antipolar orthorhombic Pbca Hf0.5Zr0.5O2 with an ytterbium cation fraction of 18.8% and a compensating oxygen-vacancy concentration of 4.69% of O sites, stress-free, one quasi-random Hf13Zr13Yb6O61 cell / HSE06 on r2SCAN+rVV10 geometries (remark: not checked against measurements; the polar phase is strongly distorted; a more distorted form of the stress-free antipolar phase is lower) / total energy difference with respect to the polar Pca2_1 polymorph -0.8 meV per formula unit